DFT results

Within DFT (PBE), tetragonal MnCuZnAl in P4mm (+2.25% shear strain between [100] and [001]) is found to have a nearest-neighbor distance averaged over all atoms of 2.582 Å, a shortest bond length from Mn to its first coordination sphere of 2.566 Å and a d_max from Mn to its first coordination shell of 2.763 Å. Within optB88-vdW, MgY4ScRh2 in R-3m is found to have an electronic DOS in a window of about ±0.2 eV centered on the Fermi energy of 0.916 states/eV per atom. Within PET-OMat-S (machine-learned potential), rhombohedral ScGe₃B₃ in R3m is found to have a volume per atom of 17 Å³ per atom. TaNbW2As8 in Cm (-1% biaxial strain in the (100) plane) was studied in DFT (r2SCAN), where its electronic DOS in a window of about ±0.4 eV centered on the Fermi energy equals 0.308 states/eV per atom, its E_strained − E_unstrained equals 3.141 meV/atom and its average in-plane stress (tensile positive) equals -2.950 GPa. rhombohedral Au₄GaSn in R3 was studied in DFT (r2SCAN) (remark: doubtful: it includes the strain energy of another functional's geometry), where its formation enthalpy equals 0.0 eV per atom. monoclinic MgH₄ZnO₄ in P2/m was studied in PBE+D3(BJ), where its formation enthalpy equals -1.5 eV per atom. Within DFT (PBEsol), a two-dimensional structure of ordered As₂Se₁.₅S₁.₅ is found to have a unit cell dimension a of 4.141 Å, a lattice constant b of 11.70 Å, a nearest-neighbor distance averaged over all atoms of 2.317 Å, a height difference Δz between the highest and lowest atoms of 2.816 Å, a shortest bond length from Se to its first coordination sphere of 2.390 Å and a d_max from Se to its first coordination shell of 2.461 Å. Within DFT (r2SCAN), a sheet of Hf4TiSe10 (-1% biaxial strain in its plane) is found to have an E_strained − E_unstrained of 2.540 meV/atom and a mean in-plane 2D stress (positive = tensile) of -0.957 N/m.